Simulation summary

Crystal & System & Theory & Remark & Result \\
\hline
ZrO2:Tm (Pca2₁, 12.5% cation-site substitution, 3.12% of O sites vacant for charge balance) & stress-free, one quasi-random Zr28Tm4O62 cell, single domain, axis 1 the long one and 3 along the polarization as counted from fluorite & r2SCAN & not checked against measurements; the polar phase is strongly distorted; functionals disagree widely & piezoelectric tensor element e33 -0.16 C/m² \\
ZrO2:Tm (Pca2₁, 18.8% cation-site substitution, 4.69% of O sites vacant for charge balance) & stress-free, one quasi-random Zr26Tm6O61 cell, single domain, axis 1 the long one and 3 along the polarization as counted from fluorite & PBEsol & not checked against measurements; the polar phase is strongly distorted; functionals disagree widely & piezoelectric tensor element e33 0.29 C/m² \\
wurtzite GaN with Mg on 8.33% of the cation sites and Si on 8.33% of the cation sites & stress-free, one quasi-random Ga40Mg4Si4N48 cell, single domain & PBEsol & not checked against measurements & piezoelectric tensor element e33 0.78 C/m²; piezoelectric tensor element e31 -0.44 C/m²; piezoelectric tensor element e15 -0.30 C/m²; e31,eff of a substrate-clamped thin film -0.65 C/m² \\
ZrO2:Gd (Pca2₁, 6.25% cation-site substitution, 1.56% of O sites vacant for charge balance) & (111) film at +2% biaxial strain, one quasi-random Zr30Gd2O63 cell, single domain, axis 1 the long one and 3 along the polarization as counted from fluorite & PBEsol & not checked against measurements; functionals disagree widely & piezoelectric tensor element e33 -0.67 C/m² \\
ZrO2:Ca (Pca2₁, 3.12% cation-site substitution, 1.56% of O sites vacant for charge balance) & (001) film at -3% biaxial strain, one quasi-random Zr31CaO63 cell, single domain, axis 1 the long one and 3 along the polarization as counted from fluorite & r2SCAN & not checked against measurements; functionals disagree widely & piezoelectric tensor element e33 -0.25 C/m² \\
HfO2:(Gd,Ta) in the polar Pca2₁ phase, on 12.5% and 12.5% of cation sites respectively & stress-free, one quasi-random Hf24Gd4Ta4O64 cell, single domain, axis 1 the long one and 3 along the polarization as counted from fluorite & PBEsol & not checked against measurements & piezoelectric tensor element e33 -1.58 C/m²; piezoelectric tensor element e31 -1.81 C/m²; piezoelectric tensor element e32 -1.49 C/m²; piezoelectric tensor element e15 -0.26 C/m²; piezoelectric tensor element e24 0.77 C/m² \\
Li and Ti co-doped wurtzite GaN (2.08% and 4.17% of cation sites, respectively) & stress-free, one quasi-random Ga45Ti2LiN48 cell, single domain & PBEsol & not checked against measurements & piezoelectric tensor element e33 0.80 C/m²; piezoelectric tensor element e31 -0.42 C/m²; piezoelectric tensor element e15 -0.27 C/m²; e31,eff of a substrate-clamped thin film -0.63 C/m² \\
ZrO2:Sc (Pca2₁, 6.25% cation-site substitution, 1.56% of O sites vacant for charge balance) & (111) film at -3% biaxial strain, one quasi-random Zr30Sc2O63 cell, single domain, axis 1 the long one and 3 along the polarization as counted from fluorite & LDA & not checked against measurements & piezoelectric tensor element e33 -2.89 C/m²; piezoelectric tensor element e31 -0.11 C/m²; piezoelectric tensor element e32 -2.19 C/m²; piezoelectric tensor element e15 0.05 C/m²; piezoelectric tensor element e24 0.89 C/m² \\